DFT results

Calculations on ScSeF [P4/nmm] with mBJ yield a computed electronic band gap of 1.19 eV.